DFT results

SnGeO4 (I41md)
functional: TPSS
mean atomic volume: 11.1 Å³ per atom

Hf3Sb2S3 (P-62m)
functional: DFT-PBEsol
ΔEf: -0.99 eV per atom

SnZrS4 (P2/m), two-dimensional crystal, 2 layers
functional: DFT-HSE06
ionization energy: 7.18 eV

ordered Mg0.5Zn0.5O (11-20) (R-3m), 7.5 Å film
functional: DFT-PBE
remark: doubtful: it includes the strain energy of another functional's geometry
γ_surf: 1.76 J/m2

ordered Mg0.75Zn0.25O (Pm-3m), neutral Mg monovacancy (VMg), 32-atom cell
functional: DFT-PBE
remark: doubtful: the moment doesn't fit the electron count, so bands are partly filled on this k-mesh
total magnetization of the cell: 1.027 Bohr magnetons
highest spin magnetic moment among all atomic sites: 0.067 Bohr magnetons

r-BN (R3m), sheet, 1 layer
functional: DFT (LDA)
electron affinity χ: 1.47 eV
experiment: BN (cubic, F-43m): electron affinity = -0.3 eV

NbN, film, in (11-20) orientation,, about 8 Å thick, with Zr for the outermost Nb
functional: DFT-PBE
work function Φ: 3.61 eV

ZnGeN2 (R3m), (11-20) surface, 4.8 Å film
functional: DFT-PBEsol
ionization energy: 5.68 eV

rutile IrO2, Sb-for-Ir substitution (SbIr), 12.5% Sb
functional: MS2
electronic DOS in a window of about ±0.4 eV centered on the Fermi energy: 0.410 states/eV per atom

CdI2-type FeI2, Al-for-Fe substitution (AlFe), 1 in 8
functional: rev-vdW-DF2
lattice parameter a: 3.981 Å
cell length c: 6.618 Å
avg. dopant–NN distance (6 neighbors): 2.783 Å
change in average atomic volume: 1.002 %

Hf3TiC3N (R3m)
functional: DFT-r2SCAN
electronic DOS in a window of about ±0.4 eV centered on the Fermi energy: 0.135 states/eV per atom

ordered Mg0.5Cd0.5SnO3 (Cm)
functional: MACE-MPA-0 (machine-learned potential)
arithmetic mean of the Voigt and Reuss shear moduli: 27.00 GPa
Hill Young's modulus EH: 71.31 GPa
frequency of the highest optical mode at Γ in the computed cell: 630.3 cm-1
νH: 0.321
isotropic aggregate VP: 4.207 km/s
S-wave velocity of the polycrystalline material: 2.162 km/s

PdRbCsCl6 (F-43m)
functional: PBEsol+SOC
computed electronic band gap: 1.29 eV

Al4CuRh (I422), Ni-for-Rh substitution (NiRh), 1 in 4
functional: PET-OMat-S (machine-learned potential)
substitution energy: 0.86 eV

Ti2BC, film, in (100) orientation,, about 9 Å thick (on the ordered crystal's own axes), with Mn for the outermost Ti
functional: DFT-r2SCAN
work function Φ: 4.35 eV

InN (F-43m), Zn-for-In substitution (ZnIn), 1 in 16
functional: AM05+U
computed gap between the highest occupied and lowest unoccupied levels: 0.000 eV

Fe3MnN (R-3m)
functional: DFT-PBEsol
lattice parameter a: 5.304 Å
cell length c: 6.478 Å
theoretical density: 7.463 g/cm^3
mean NN distance: 2.028 Å
mean interatomic distance between manganese and its 12 nearest neighbouring atoms: 2.650 Å

TiCr2S4 (C2/m)
functional: AM05
remark: doubtful: it includes the strain energy of another functional's geometry
ΔEf: -0.93 eV per atom

GeHfO4 (010) (P21/m), 5.8 Å film
functional: DFT-PBEsol
ionization energy: 7.71 eV

Cs2PbGeI6 (Pmc21)
functional: SevenNet-0 (machine-learned potential)
ΔEf: -1.09 eV per atom

VTiSi4 (110) (F222), 8.1 Å film
functional: DFT (LDA)
work function Φ: 4.38 eV

CaCrF4 (I4/mcm), neutral Cr vacancy, 24-atom cell
functional: DFT (LDA)
remark: doubtful
computed widest gap in the density of states around EF: 0.501 eV

GaNiS2Br2 (Pmm2), two-dimensional crystal, 1 layer
functional: DFT-HSE06
remark: doubtful
highest spin magnetic moment among all atomic sites: 0.642 Bohr magnetons

fluorite-type CoSi2, As-for-Si substitution (AsSi), 1 in 16
functional: DFT-PBE
lattice parameter a: 5.390 Å
avg. dopant–NN distance (4 neighbors): 2.342 Å
change in average atomic volume: 1.031 %